Crystal & Space group & System & Theory & Remark & Result \\
\hline
4H-SiC & P6_3mc & interstitial F atom adjacent to C-site Cl, 4H polytype, charge +1, spin 1/2, on the hexagonal site of C, about C1 symmetry, nucleus: Si with 3 C at 1.83 to 1.84 Å, 1 Cl at 2.55 Å and 1 Si at 2.63 Å, with the most spin & HSE06 hybrid DFT & the isotropic part lacks core polarization & ²⁹Si isotropic hf coupling (Axx + Ayy + Azz)/3 -102 MHz; anisotropic ²⁹Si hyperfine constant b (A∥ = a + 2b) -45.7 MHz \\
adsorbate-free cubic-phase TaN(100) with structural distortion & - & O atom (bonded to C and Si, and to Ta of the surface) of intact adsorbed SiMe3(OMe), coverage 0.65 per nm² & r2SCAN+rVV10 & the thin slab distorts; the surface is metastable, as it has a lower form; at best metastable, as a reacted form is lower & bonded O–C distance 1.45 Å; bonded O–Si distance 1.71 Å; r(O_ads–Ta_surf) 2.32 Å; vertical position with respect to the top non-H surface atom prior to adsorption 1.7 Å \\
the gas-phase ligand exchange In(CH3)3 + SiF4 → In(CH3)2F + SiF3CH3 & - & - & PW6B95-D3(BJ)//ωB97X-D3(BJ) & not checked against measurements & enthalpy of the singlet transition state relative to the separated reactants at 298 K 54.3 kJ mol⁻¹ \\
Si(100)-(2×1), with one I on each dimer atom & - & etch step (*Si)2(*SiI)SiI + Cl2(g) → (*Si)2SiICl + *SiICl (Cl2 breaking the Si-Si dimer bond), 1.18 nm² cell & HSE06-D3(BJ)//r2SCAN+rVV10 & not checked against measurements; includes the strain of a crowded layer & adsorption energy E_ads before reaction (negative = exothermic) -0.23 eV; E_rxn (product minus isolated reactants) 0.06 eV; energy change on forming the product from the separated reactants at the most favourable site identified -0.41 eV \\
Rh(111) with a 0.25 ML oxygen adlayer & - & - & RPBE & the added element's arrangement is assumed & E_vac − EF 5.51 eV \\
a-InGaO (In:Ga = 1:2) & - & O atom (neighbours Ga at 1.86 Å (which has 4 O), In at 2.09 Å (5 O), In at 2.18 Å (4 O); 2.62 Å from the defect) at an O vacancy holding one H (charge -1; as H on metal; the missing O was bonded to 2 In and 1 Ga; nearest metals In at 1.6 Å, Ga at 1.8 Å, In at 2.5 Å, Ga at 3.1 Å and Ga at 3.3 Å) & HSE06 ΔSCF on r2SCAN geometries & not checked against measurements; a learned potential made the glass; metals trap two of the electrons, and in HSE06 such forms are almost never as stable as charge +1; without the cell's charged background, about 0.2 eV higher per unit of positive charge & O 1s core-level binding energy shift relative to the O average in the defect-free film -0.81 eV \\
rock-salt MgO & - & Mg-site Na adjacent to Mg-site Na, charge -1, spin 1/2, about C2v symmetry, nucleus: Na with 6 O at 2.21 to 2.30 Å, part of the defect, 2.3 Å from the atom with the most spin, mean of 2 alike & HSE06 hybrid DFT & HSE06, which gave the structure, may spread the hole too far; the isotropic part lacks core polarization & principal ²³Na hyperfine coupling constant (smallest in magnitude) -2.52 MHz; intermediate-magnitude principal value of the ²³Na hyperfine tensor -11.2 MHz; ²³Na HFC principal value Ai (largest in magnitude) -11.3 MHz \\
H2O2-induced Si–C bond oxidation in aqueous medium for a cluster mimicking low-k SiOC:H (Si(OH)2F-CH3) & - & 3 further explicit waters, etchant at 1 mol/L, multistep oxidation & ωB97M-V/SMD//B3LYP-D4 & this method missed its lab check; probably too high, as this functional overestimates saddles with a long O-O bond & Gibbs energy of the second transition state relative to the separated reactants (C-O forms, Si-C breaks and O-O breaks, 25 °C) 158.8 kJ/mol \\
amorphous In-Ga-Zn-O (In:Ga:Zn = 1:1:4) & - & In atom (neighbours O at 2.10, 2.14, 2.15, 2.16 and 2.36 Å; nearest metal In at 3.23 Å; 3.93 Å from the defect) at an O vacancy with one H 3.6 Å away (charge 0; as H on metal; the missing O was bonded to 2 In and 2 Zn; the metals nearest to the vacant site are In at 1.9 Å, In at 2.2 Å, Zn at 2.3 Å, Zn at 2.5 Å and In at 3.5 Å) & LAK on r2SCAN geometries & not checked against measurements; a learned potential made the glass; it may ionize in a larger cell; the isotropic part lacks core polarization; this form is never the stable one in HSE06 & a_iso(¹¹⁵In) 42.3 MHz; principal ¹¹⁵In hyperfine coupling constant of least magnitude 41.0 MHz; intermediate-magnitude principal value of the ¹¹⁵In hyperfine tensor 41.2 MHz; principal ¹¹⁵In hyperfine coupling constant of greatest magnitude 44.7 MHz \\
uncovered (110) face of molybdenum & - & band of the rock of CH3 bonded to three Mo (the higher in wavenumber of 2 such; one mode per cell) at the reacting site after the step NMe2* → NMe* + CH3* (earlier: NMe2 is adsorbed alone), 1.1 nm² cell & rev-vdW-DF2 & such values missed their lab check in r2SCAN+rVV10; the product may have lower forms & harm. freq. 560 cm^-1 \\
clean InAs(110) & - & reaction GaCl3(g) → GaCl2* + Cl* (dissociative adsorption; GaCl2 goes to the As atom and Cl to the In atom) at two bonded surface atoms (bare In and bare As), 1.57 nm² cell & transition-state theory on HSE06-D3(BJ)//r2SCAN+rVV10 & r2SCAN+rVV10 missed its lab check on barriers & log k (base 10, s⁻¹) referenced to the adsorbed state, T = 400 °C 6.8; log k (base 10, s⁻¹) referenced to the adsorbed state, T = 550 °C 7.9; log k (base 10, s⁻¹) referenced to the adsorbed state, T = 700 °C 8.7 \\
O interstitial near the SiO2/4H-SiC(11-20) interface & - & 1.0 Å into the amorphous SiO2 from interface 2, bonded to 2 Si at charge +2, bonded to 2 Si at charge -2, Fermi level at the VBM of 4H-SiC, against O2 molecules & HSE06 hybrid DFT & one site in one model; not checked against measurements & ΔHf (q = 0) -0.82 eV \\
initially clean W(110) with 4.7 O atoms added per nm² & - & recoil ejection of WO2 from the surface, kick along the outward normal to the group WO2 as a whole with ligands that it shared with its neighbours, which has 10 W-W and 4 O-W bonds to the surface and whose W lies 1.15 Å below the highest atom, 0.85 nm² cell at 0 K, one trajectory after a recoil of 14.04 eV, the departing fragment being the kicked atoms with any ligands that hung on them, less any that have broken away & r2SCAN molecular dynamics & - & kinetic energy associated with the fragment's normal velocity at 197.74 fs 0.72 eV; kinetic energy associated with the fragment's normal velocity at 239.72 fs 0.19 eV; kinetic energy associated with the fragment's normal velocity at 308.58 fs 0.32 eV \\
rhombohedral Bi2Te3 & R-3m & interstitial Ru atom, with the pure elements as reservoirs & r2SCAN+rVV10 with HSE06 band edges & a lower state may be missing; not checked against measurements & formation energy (EF = Eg/2) 1.63 eV; ground-state defect charge for EF − EV = Eg/2 2 e \\
the gas-phase protolysis WO(CH3O)2F2 + CH3OH → WO(CH3O)3F + HF & - & - & ωB97M-V//ωB97X-D3(BJ) & - & quantum tunnelling correction factor at 100 °C from the Eckart model for the highest transition state 1; quantum tunnelling correction factor at 200 °C from the Eckart model for the highest transition state 1; quantum tunnelling correction factor at 300 °C from the Eckart model for the highest transition state 1; quantum tunnelling correction factor at 400 °C from the Eckart model for the highest transition state 1 \\
monoclinic ZrO2 & P21/c & Al on Zr's site next to Sc on Zr's site, charge -1, spin 1/2, about C1 symmetry, nucleus: Zr with 7 O at 2.06 to 2.31 Å, 4.01 Å from the atom with the most spin & r2SCAN on HSE06 geometries & this charge is never the stable one; the isotropic part lacks core polarization; in a test radical the isotropic part was over 25% off the all-electron value & ⁹¹Zr dipolar hyperfine term T (A∥ = a_iso + 2T) -0.19 MHz \\
cyclo[CH(SiCl2)CHCHCHCH]* ⟶ (Cp)* + SiCl2* on Ti5Si3(0001) with mixed Si/Ti termination & - & - & rev-vdW-DF2 & not checked against measurements; the program warned about an electronic state & ΔrE for separately adsorbed species -1.21 eV \\
amorphous indium gallium oxide (In:Ga = 3:1 in atomic ratio) with interstitial hydrogen & - & mean over 3 sites with 1 In + 1 Ga around the site & HSE06 hybrid DFT & a learned potential made the glass; not checked against measurements; in r2SCAN it would probably ionise first at some sites & easiest single-hop barrier for hydrogen migration among the metal cations, charge state -1 0.60 eV \\
ZrO2 (polar orthorhombic, No. 29) doped with Sc on 6.25% of cation sites and Cl on 3.12% of anion sites & - & stress-free, one quasi-random Zr30Sc2O62Cl2 cell, uniform polarization reversal with oxygen crossing the cation planes, through Pbcm & r2SCAN+rVV10 & - & mean displacement of the anion sublattice relative to the cation sublattice 0.677 Å; effective anion charge averaged over the switching path -1.98 e \\
a-GaZnO (Ga:Zn = 1:5) & - & O atom (bonded to 3 Ga; 3.98 Å from the defect) at interstitial H (charge +1; as a hydroxyl; nearest metals Zn at 2.4 Å, Ga at 2.5 Å, Zn at 2.6 Å, Ga at 2.6 Å and Zn at 2.8 Å) & LAK on r2SCAN geometries & such values missed their lab check; a learned potential made the glass & ¹⁷O C_Q 4.12 MHz \\
amorphous HfO2 with 6.7 OH groups/nm² & - & surface Hf atom (bonded to 6 O, and to Cl of the adsorbate; 1.3 Å below the adsorbate-free surface's top heavy atom) beside reacted GeCl4 (split into Cl3Ge (on O) and Cl (on Hf)), coverage 0.84 per nm² & HSE06 ΔSCF on r2SCAN+rVV10 geometries & its lab check passed, but had no case like this; one small patch, and a learned potential made the glass; other products may be lower; less sure for a transition metal in a compound & binding energy offset of the hafnium 4f7/2 photoemission peak from the substrate's own peak 0.95 eV \\
reaction SiH3N(CH3)2* → N(CH3)2* + SiH3* on Si-terminated MnP-type RhSi(011) (axes b < a < c) precovered with 10.1 F per nm² & - & 1.58 nm² cell & harmonic transition-state theory on RPBE//rev-vdW-DF2 & the layer has a lower arrangement that the search missed; the barrier may be far too high, as the path may not begin at the reactant's lowest pose; the surface itself rearranges; counts from the reactant's rearranged layer; the top may be too high, as its layer is in a higher form than the reactant's; may include a further rebuilding of the surface; any barrier to entering the layer is left out; only an estimate, as no saddle converged; may be too fast, as any rise to the separated fragments isn't counted; further bonds break past the saddle & decadic logarithm of the reactive sticking coefficient at 300 °C in the absence of blocking by the layer -11.9 \\
bcc Fe & Im-3m & Ir on Fe's site & RPBE & this method missed its lab check & V_rel 6.9 Å³; slope of the defect formation energy versus biaxial strain in the (110) plane (tensile positive) -84 meV/%; ∂E_form/∂ε for [100] uniaxial loading with free lateral relaxation, tensile strain positive -22 meV/% \\
N on O's site near the interface of Al2O3 on GaN(0001) & - & 1.1 Å into the amorphous Al2O3 from interface 2, the N face, (000-1), of GaN against Al2O3, at a site bonded to 3 Al & HISS & one site in one model; shallow levels aren't counted & preferred charge state in the p-type limit (Fermi level at the GaN VBM) 1 e; most stable defect charge when the Fermi energy is at the bottom of the GaN conduction band -1 e \\